[r2SCAN-D4//ωB97X-D3(BJ)] reaction GeCl2(NH2)(g) + e⁻ → GeCl(NH2)(g) + Cl⁻(g) (remark: not checked against measurements): reaction threshold energy from thermochemistry at 0 K = -1.43 eV
[r2SCAN-D4//ωB97X-D3(BJ)] the gas-phase dissociative electron attachment e⁻ + CClBrI2 → CBrI2⁻ + Cl (remark: not checked against measurements): reaction threshold energy from thermochemistry at 0 K = 0.28 eV
[r2SCAN-D4//ωB97X-D3(BJ)] gas-phase dissociative ionization e⁻ + MoCp2(NH2)2 → MoCp2(NH2)⁺ + NH2 + 2 e⁻ (remark: not checked against measurements): reaction threshold energy from thermochemistry at 0 K = 7.19 eV
[r2SCAN-D4//ωB97X-D3(BJ)] EI fragmentation AlH(AsH3) + e⁻ → [AsH3]⁺ + AlH + 2e⁻ (gas phase) (remark: not checked against measurements; the neutral has a lower form): reaction threshold energy from thermochemistry at 0 K = 9.98 eV
[PBE0-D3(BJ)//ωB97X-D3(BJ)] gas-phase dissociative ionization e⁻ + MgEt2 → MgEt⁺ + C2H5 + 2 e⁻ (remark: not checked against measurements): reaction threshold energy from thermochemistry at 0 K = 8.66 eV
[PBE0-D3(BJ)//ωB97X-D3(BJ)] gas-phase dissociative electron attachment e⁻ + SiI(OMe)2 → Si(OMe)2 + I⁻ (remark: not checked against measurements): reaction threshold energy from thermochemistry at 0 K = -1.43 eV
[CCSD(T)//ωB97X-D3(BJ)] the gas-phase dissociative ionization e⁻ + TaI5 → TaI4⁺ + I + 2 e⁻ (remark: not checked against measurements): reaction threshold energy from thermochemistry at 0 K = 8.40 eV
[B2GP-PLYP-D3(BJ)//ωB97X-D3(BJ)] the gas-phase dissociative electron attachment e⁻ + Mg(NH2)(NEt2) → Mg(NEt2) + NH2⁻ (remark: not checked against measurements): reaction threshold energy from thermochemistry at 0 K = 2.95 eV
[ωB97M-V//ωB97X-D3(BJ)] the gas-phase dissociative electron attachment e⁻ + SiOF → SiO⁻ + F (remark: not checked against measurements): reaction threshold energy from thermochemistry at 0 K = 3.48 eV
[B2GP-PLYP-D3(BJ)//ωB97X-D3(BJ)] the gas-phase dissociative electron attachment e⁻ + SiH(OH)3 → Si(OH)3 + H⁻ (remark: not checked against measurements): reaction threshold energy from thermochemistry at 0 K = 3.53 eV
[B2GP-PLYP-D3(BJ)//ωB97X-D3(BJ)] gas-phase EI fragmentation pathway N2O + e⁻ → NO + N⁺ + 2e⁻, parent molecule: nitrous oxide (remark: this method's mean absolute error is over its lab check's limit): reaction threshold energy from thermochemistry at 0 K = 19.45 eV
[ωB97M-V//ωB97X-D3(BJ)] EI fragmentation V(NH2)2 + e⁻ → [NH2]⁺ + V(NH2) + 2e⁻ (gas phase) (remark: not checked against measurements): reaction threshold energy from thermochemistry at 0 K = 14.84 eV